Calculated properties

According to ωB97M-V//r2SCAN+rVV10, CH4 adsorbed on Cl-terminated Si(111), with one Cl on each top Si atom (coverage 0.87 per nm², intact) (remark: not checked against measurements) has an E_ad (negative values indicate attraction to the surface) of -0.11 eV.

At the r2SCAN+rVV10 level, AlMe2(OiPr) adsorbed on Ru(0001), with a full layer of H in fcc hollows (coverage 0.99 per nm², intact) (remark: not checked against measurements; counts from the monomer, though the vapour can be largely dimers; at best metastable, as a reacted form is lower in r2SCAN+rVV10) shows an E_ad (negative values indicate attraction to the surface) of -0.81 eV.

According to rev-vdW-DF2//r2SCAN+rVV10, Sn(NMe2)4 adsorbed on amorphous SiO2 with 4.1 Si-CH3 per nm² (coverage 0.69 per nm², intact) (remark: not checked against measurements; one small patch, and a learned potential made the glass) has an E_ad (negative values indicate attraction to the surface) of -0.73 eV.

At the rev-vdW-DF2//r2SCAN+rVV10 level, SiMe3(OH) adsorbed on amorphous Al2O3 with 7.2 OH per nm² (coverage 0.90 per nm², intact) (remark: not checked against measurements; one small patch, and a learned potential made the glass; the surface is metastable, as it has a lower form) shows an E_ad (negative values indicate attraction to the surface) of -1.11 eV.

According to ωB97M-V//r2SCAN+rVV10, AlMe3 adsorbed on GaN(0001), with three Cl for every four top Ga atoms (coverage 0.95 per nm², intact) (remark: not checked against measurements; the slab has an unscreened polarization field; counts from the monomer, though the vapour can be largely dimers; at best metastable, as a reacted form is lower in r2SCAN+rVV10; a bond of the surface opens) has an E_ad (negative values indicate attraction to the surface) of -1.05 eV.

According to vdW-DF2, HCl on Mo(110) bearing a (2×1) half layer of O at threefold sites (coverage 0.89 per nm², intact) (remark: not checked against measurements; at best metastable, as a reacted form is lower in r2SCAN+rVV10) has an E_ad (negative values indicate attraction to the surface) of -0.28 eV.

According to RPA+rSE@PBEsol//r2SCAN+rVV10, pyridine adsorbed on aminated monoclinic HfO2(001), with 3.8 bridging NH2 and 3.8 bridging OH per nm² (coverage 0.95 per nm², intact) (remark: not checked against measurements; the surface is metastable, as it has a lower form) has an E_ad (negative values indicate attraction to the surface) of -0.90 eV.

According to ωB97M-V//r2SCAN+rVV10, N2O adsorbed on bare monoclinic ZrO2(-111) (coverage 0.75 per nm², intact) has an E_ad (negative values indicate attraction to the surface) of -0.61 eV.

At the r2SCAN+rVV10 level, NH3 adsorbed on hydroxylated β-Ga2O3(010), with 5.8 terminal OH and 5.8 bridging OH per nm² (coverage 0.73 per nm², intact) (remark: not checked against measurements) shows an E_ad (negative values indicate attraction to the surface) of -1.20 eV.

According to r2SCAN+rVV10, H2S on free-standing monolayer MoS2 with 1/16 of the top-layer S atoms removed (coverage 0.72 per nm², intact) (remark: not checked against measurements) has an E_ad (negative values indicate attraction to the surface) of -0.26 eV.